With r2SCAN+rVV10, we obtain for S-covered Ru(10-10) at a coverage of 6.5 S atoms/nm², starting from the clean surface (0.92 nm² surface cell) (remark: from a provisional projection; r2SCAN+rVV10's magnetism here may be an artefact) an average ICOHP of the S-Ru bonds for added S coordinated to 3 Ru of -3.19 eV and an average S–Ru ICOBI of added S atoms coordinated to 3 Ru of 0.55.